First-principles data

Q: What does DFT (PBEsol) give for the band of the bend of OH bonded to Hf and Si (the lower in wavenumber of 2 such; one mode per cell) at the reacting site after the step Ta-O-H* + HfCl4 → Ta-O-HfCl3* + HCl (earlier: TaCl5 binds at O-H and loses Cl as HCl, then H2O replaces the grafted group's Cl with OH, releasing HCl (four times)) on α-cristobalite SiO$_{2}$(101) surface with 4.9 single silanol groups per nm² (supercell cross-section 1.6 nm²) (remark: not checked against measurements; the product may have lower forms; less sure, as it couples to atoms that were held)?
A: The out-of-plane IR intensity per cell is 5.7 km/mol.